Calculated properties

RbNaTiF₆ (space group P312); r2SCAN; energy of formation -3.48 eV/atom
CsCaBiO₃ (space group P2₁/m); r²SCAN+rVV10 shifted to the HSE06 gap; onset of direct absorption at 1 per μm 3.72 eV; calculated onset above band gap 0.27 eV; onset of direct absorption at 10 per μm 3.80 eV; direct absorption at 589 nm 0.00 per μm; efficiency of an ideal solar cell 0.5 μm thick by direct absorption 0.5 %
Na₂PdIBr₆ (space group P1); r²SCAN+rVV10; mean electron mass 4.90 m_e
Na3LiHf2O6 (space group C2/m); r2SCAN; distance to the next valence band 0.00 eV
C₁₄H₁₇N₃S (space group P-1); HSE06; calculated least direct gap 2.42 eV; calculated band gap with spin-orbit coupling 2.42 eV
AgGa5Al4 (space group C2/m); r2SCAN; interband ε2 (0.5 eV) 137; interband ε2 (0.75 eV) 99; interband ε2 (1 eV) 80; interband ε2 (1.25 eV) 65; interband ε2 (1.5 eV) 50; interband ε2 (2 eV) 30
CuAuIn2Te4 (space group I-42m); HSE06; calculated band gap 0.45 eV
Cs₂MoO₂F₄ (space group Cmc2₁); r2SCAN; distance to the next valence band 0.00 eV
FrYZnTe₃ (space group Cmcm); r²SCAN+rVV10; calculated least direct gap 1.71 eV; calculated band gap with spin-orbit coupling 1.48 eV; calculated least direct gap with spin-orbit coupling 1.48 eV
Na2VBr4 (space group Cmmm); HSE06; calculated least direct gap 3.93 eV
FeNiGa (space group P3m1); r2SCAN; colour CIELAB (L*) 76; colour CIELAB (a*) 1; colour CIELAB (b*) 6; colour CIELAB (C*) 6
C11H14N2O (space group C2/c); r²SCAN+rVV10; electrons per atom (filled shells, C 2p) 2.8; band centre from the valence band top (filled shells, C 2p) -4.56 eV; electrons per atom (filled shells, H 1s) 0.7; band centre from the valence band top (filled shells, H 1s) -4.76 eV; electrons per atom (filled shells, O 2p) 4.6; band centre from the valence band top (filled shells, O 2p) -3.47 eV
RuIrCu (space group P4/nmm); r2SCAN; shear modulus 143 GPa; Young's modulus 364 GPa; Poisson ratio 0.27; density 15 g/cm³; hydrostatic bulk modulus 259 GPa; universal anisotropy index 0.41
Na₆VH₈ (space group Fm-3m); r2SCAN; mean spins with what they induce (V) 3 μB
La₂YAgS₅ (space group Cmc2₁); HSE06; calculated least direct gap 1.10 eV; calculated band gap with spin-orbit coupling 1.00 eV
C₂H₁₄F₂Fe₂N₂O₁₀S₂ (space group P-1); r²SCAN+U+rVV10; elastic constant (C11) 53.0 GPa; elastic constant (C12) 27.2 GPa; elastic constant (C13) 23.9 GPa; elastic constant (C22) 91.8 GPa; elastic constant (C23) 29.0 GPa; elastic constant (C33) 62.8 GPa
Mg4RhCu (space group P4/mmm); r2SCAN; bulk modulus 67 GPa
InRhO3 (space group Pnma); r2SCAN; calculated least direct gap 0.92 eV
K₅AuO₂I₂ (space group Pbam); r²SCAN+rVV10; shear modulus 16.9 GPa; Young's modulus 41.9 GPa; Poisson ratio 0.24; density 4.15 g/cm³; hydrostatic bulk modulus 27.1 GPa; universal anisotropy index 0.15
CsCuInP₆O₁₈ (space group P-1); r2SCAN; mean electron mass 10.00 m_e
Rh₄CuAl₃ (space group R-3m); r2SCAN; mean Bader charge (Rh) -1.60 e; mean Bader charge (Cu) 0.17 e; mean Bader charge (Al) 2.07 e
Tl2PbS2 (space group P-3m1); r²SCAN+rVV10; mean Bader charge (Tl) 0.48 e; mean Bader charge (Pb) 1.06 e; mean Bader charge (S) -1.01 e
Cs₇Fe₄F₁₅ (space group P2₁/c); r²SCAN+U; energy above hull 9 meV/atom; density 4.65 g/cm³
Ca₂YPt (space group P4mm); r2SCAN; interband ε2 (0.5 eV) 51; interband ε2 (0.75 eV) 38; interband ε2 (1 eV) 28; interband ε2 (1.25 eV) 24; interband ε2 (1.5 eV) 15; interband ε2 (2 eV) 8.4
Y₂Co₂In₃ (space group C2/m); r2SCAN; elastic constant (C11) 110 GPa; elastic constant (C12) 48.1 GPa; elastic constant (C13) 49.9 GPa; elastic constant (C22) 116 GPa; elastic constant (C23) 64.2 GPa; elastic constant (C33) 123 GPa
CsAgNiF₅ (space group Imma); r²SCAN+U shifted to the HSE06 gap; refractive index at 589 nm (along a) 1.78; refractive index at 589 nm (along b) 1.99; refractive index at 589 nm (along c) 2.11
NaCoSeS (space group R3m); r²SCAN shifted to the HSE06 gap; calculated onset above band gap 0.73 eV; onset of direct absorption at 10 per μm 2.35 eV; direct absorption at 589 nm 0.00 per μm; efficiency of an ideal solar cell 0.5 μm thick by direct absorption 10.7 %
Na₂BaPuCl₈ (space group P2/m); r²SCAN+U; magnetisation 0.13 T
Sn₄SbTe₅ (space group I4/m); r²SCAN+rVV10; mean Bader charge (Sn) 0.65 e; mean Bader charge (Sb) 0.37 e; mean Bader charge (Te) -0.60 e
C₆H₂O₂Cl₄·3H₂O (space group P-1); r²SCAN+rVV10; energy above hull 156 meV/atom; cohesive energy 4.32 eV/atom; density 1.96 g/cm³
Tb₃Co₂Ge₄ (space group C2/m); r2SCAN; energy of formation -0.74 eV/atom
BaLuFe4O7 (space group P21); r²SCAN+U; quadrupole coupling size (Lu) 441 MHz; highest NQR line (Lu) 92.2 MHz